{"formula": "amorphous InGaZnO4", "case": "O atom (bonded to 2 In and 1 Zn; to 2 In, 1 Ga and 1 Zn without the defect; 3.02 Å from the defect) at an O vacancy (charge +2; the missing O was bonded to 2 In and 1 Ga; nearest metals Ga at 2.4 Å, In at 2.5 Å, In at 2.5 Å, Ga at 3.0 Å and Zn at 3.1 Å)", "xc": "r2SCAN meta-GGA", "remark": "not checked against measurements; a learned potential made the glass; without the cell's charged background, about 0.2 eV higher per unit of positive charge; with the core hole its sign may differ", "initial-state O 1s binding-energy shift (relative to its element's mean in the defect-free film) [eV]": 0.01, "initial-state O 1s binding-energy shift (relative to the same atom without the defect) [eV]": 0.06}